r2SCAN gives the Ti_{Si}–H_{i} pair in beta-Si3N4 (charge +1) (remark: such values missed their lab check) an initial-state N 1s binding-energy shift from the perfect crystal (one atom 1.1 Å from the defect's centre) of 1.70 eV, an initial-state N 1s binding-energy shift from the perfect crystal (one atom 1.9 Å from the defect's centre) of 0.43 eV, an initial-state N 1s binding-energy shift from the perfect crystal (one atom 2.3 Å from the defect's centre) of 0.57 eV, an initial-state N 1s binding-energy shift from the perfect crystal (one atom 2.4 Å from the defect's centre) of 1.08 eV, an initial-state N 1s binding-energy shift from the perfect crystal (one atom 2.8 Å from the defect's centre, the lower in value of 2 sorts there) of 0.30 eV and an initial-state N 1s binding-energy shift from the perfect crystal (one atom 2.8 Å from the defect's centre, the higher in value of 2 sorts there) of 0.81 eV.

r2SCAN gives the B_{Al}–V_{Al} pair in wurtzite AlN (charge -3) (remark: such values missed their lab check) an initial-state N 1s binding-energy shift from the perfect crystal (one atom 1.1 Å from the defect's centre) of -2.44 eV, an initial-state N 1s binding-energy shift from the perfect crystal (mean over 2 atoms 2.3 Å from the defect's centre) of -1.07 eV, an initial-state N 1s binding-energy shift from the perfect crystal (one atom 2.6 Å from the defect's centre) of -2.99 eV, an initial-state N 1s binding-energy shift from the perfect crystal (one atom 2.8 Å from the defect's centre) of -2.53 eV, an initial-state N 1s binding-energy shift from the perfect crystal (one atom 3.2 Å from the defect's centre) of -1.10 eV and an initial-state N 1s binding-energy shift from the perfect crystal (one atom 3.5 Å from the defect's centre) of -2.85 eV.